Co0.25Cr0.75Si in P213, random alloy by r2SCAN meta-GGA -> mean sizes of spin moments in atomic spheres (Cr) 1.28 μB, mean sizes of spin moments in atomic spheres (Co) 0.37 μB
Fe0.25Pb0.75Pt3 in Pm-3m, random solid solution by r2SCAN meta-GGA -> mean sizes of spin moments in atomic spheres (Fe) 3.72 μB, mean sizes of spin moments in atomic spheres (Pt) 0.09 μB
Cu3Sb0.5Fe0.5S4 in I-42m, random alloy by r2SCAN meta-GGA -> mean sizes of spin moments in atomic spheres (Cu) 0.09 μB, mean sizes of spin moments in atomic spheres (Fe) 3.31 μB
Ni0.5Zn0.5Pt in P4/mmm, random solid solution by r2SCAN meta-GGA -> mean sizes of spin moments in atomic spheres (Ni) 0.99 μB, mean sizes of spin moments in atomic spheres (Pt) 0.16 μB
TaIr2.25Co0.75 in Pm-3m, random solid solution by r2SCAN meta-GGA -> mean sizes of spin moments in atomic spheres (Ta) 0.09 μB, mean sizes of spin moments in atomic spheres (Co) 1.24 μB
Ga0.733Mo0.267As in F-43m, random solid solution by r2SCAN meta-GGA -> mean sizes of spin moments in atomic spheres (Mo) 1.61 μB
W0.25Rh0.75O2 in P42/mnm, random solid solution by r2SCAN+U -> mean sizes of spin moments in atomic spheres (Rh) 0.27 μB, mean sizes of spin moments in atomic spheres (W) 0.27 μB, mean sizes of spin moments in atomic spheres (O) 0.08 μB
BiFe0.375Al0.625O3 in R3c, random alloy by r2SCAN+U -> mean sizes of spin moments in atomic spheres (Fe) 3.91 μB
Mo0.625Cr0.375Te2 in P63/mmc, random solid solution by r2SCAN+rVV10 -> mean sizes of spin moments in atomic spheres (Mo) 0.22 μB, mean sizes of spin moments in atomic spheres (Cr) 2.61 μB
Cr0.75Mn0.25Si in P213, random solid solution by r2SCAN meta-GGA -> mean sizes of spin moments in atomic spheres (Cr) 1.51 μB, mean sizes of spin moments in atomic spheres (Mn) 1.85 μB, mean sizes of spin moments in atomic spheres (Si) 0.06 μB
V0.5Cr0.5 in Im-3m, random solid solution by r2SCAN meta-GGA -> mean sizes of spin moments in atomic spheres (V) 0.69 μB, mean sizes of spin moments in atomic spheres (Cr) 1.85 μB
VAlO3 in C2/c, random solid solution by r2SCAN+U -> mean sizes of spin moments in atomic spheres (V) 1.47 μB
GdV0.875Al0.125O3 in Pnma, random solid solution by r2SCAN+U -> mean sizes of spin moments in atomic spheres (Gd) 6.84 μB, mean sizes of spin moments in atomic spheres (V) 1.50 μB
Mo0.25Nb0.75Se2 in P63/mmc, random solid solution by r2SCAN+rVV10 -> mean sizes of spin moments in atomic spheres (Nb) 0.25 μB, mean sizes of spin moments in atomic spheres (Mo) 0.23 μB
Cr0.5Mo0.5 in Im-3m, random alloy by r2SCAN meta-GGA -> mean sizes of spin moments in atomic spheres (Cr) 2.21 μB, mean sizes of spin moments in atomic spheres (Mo) 0.69 μB
Cr0.5Zr0.5N in Fm-3m, random solid solution by r2SCAN meta-GGA -> mean sizes of spin moments in atomic spheres (Cr) 2.43 μB
V1.75In0.25O3 in C2/c, random alloy by r2SCAN+U -> mean sizes of spin moments in atomic spheres (V) 1.47 μB
YMo0.5Mn0.5B4 in Pbam, random solid solution by r2SCAN meta-GGA -> mean sizes of spin moments in atomic spheres (Mo) 0.13 μB, mean sizes of spin moments in atomic spheres (Mn) 2.24 μB
MnCo0.75Ni0.25Si in Pnma, random solid solution by r2SCAN meta-GGA -> mean sizes of spin moments in atomic spheres (Mn) 3.30 μB, mean sizes of spin moments in atomic spheres (Co) 0.80 μB, mean sizes of spin moments in atomic spheres (Ni) 0.20 μB, mean sizes of spin moments in atomic spheres (Si) 0.11 μB
Fe0.75Zn0.25Ta2O6 in P42/mnm, random alloy by r2SCAN+U -> mean sizes of spin moments in atomic spheres (Fe) 3.48 μB
Ti0.625Ir0.375O2 in Pbca, random solid solution by r2SCAN meta-GGA -> mean sizes of spin moments in atomic spheres (Ir) 0.19 μB
Co0.75Mg0.25CrO4 in Cmcm, random alloy by r2SCAN+U -> mean sizes of spin moments in atomic spheres (Co) 2.58 μB
Hf0.875V0.125O2 in P21/c, random alloy by r2SCAN meta-GGA -> mean sizes of spin moments in atomic spheres (V) 0.82 μB
SrRu1.5Sb0.5O6 in P-31m, random solid solution by r2SCAN meta-GGA -> mean sizes of spin moments in atomic spheres (Ru) 1.44 μB
Sr2V0.375Sn0.625O4 in I4/mmm, random solid solution by r2SCAN+U -> mean sizes of spin moments in atomic spheres (V) 0.79 μB
Ni0.75Ge0.25O in Fm-3m, random alloy by r2SCAN+U (remark: The cell didn't keep the structure that is given, since its atoms moved up to 1.4 Å from their sites and it was strained by 12%, so its values are those of a distorted form) -> mean sizes of spin moments in atomic spheres (Ni) 1.63 μB
Zn0.25Mg0.75V2O4 in I41/a, random alloy by r2SCAN+U -> mean sizes of spin moments in atomic spheres (V) 1.50 μB
Hg0.933V0.067Se in F-43m, random alloy by r2SCAN+rVV10 -> mean sizes of spin moments in atomic spheres (V) 2.10 μB
MnPd0.5Ni0.5 in P4/mmm, random solid solution by r2SCAN meta-GGA -> mean sizes of spin moments in atomic spheres (Mn) 3.87 μB
Mn0.25Fe0.75SiO3 in P21/c, random solid solution by r2SCAN+U -> mean sizes of spin moments in atomic spheres (Fe) 3.43 μB, mean sizes of spin moments in atomic spheres (Mn) 4.18 μB
Gd0.5La1.5CuO4 in I4/mmm, random solid solution by r2SCAN meta-GGA -> mean sizes of spin moments in atomic spheres (Gd) 6.85 μB, mean sizes of spin moments in atomic spheres (Cu) 0.48 μB
LuV0.5Cr0.5O3 in Pnma, random solid solution by r2SCAN+U -> mean sizes of spin moments in atomic spheres (Cr) 2.38 μB, mean sizes of spin moments in atomic spheres (V) 1.47 μB